When K8Au2OSe (Cmmm) is calculated with r²SCAN, the mean Bader charge (K) is 0.69 e, the mean Bader charge (Au) is -1.20 e, the mean Bader charge (O) is -1.51 e and the mean Bader charge (Se) is -1.63 e.

When CaYAgSe₂S (Cmcm) is calculated with r²SCAN, the electrons per atom (filled shells, Ag 4d) is 9.7, the band centre from the valence band top (filled shells, Ag 4d) is -4.14 eV, the electrons per atom (filled shells, Y 4d) is 1.9, the electrons per atom (filled shells, Se 4p) is 4.9, the band centre from the valence band top (filled shells, Se 4p) is -2.21 eV and the electrons per atom (filled shells, S 3p) is 5.0.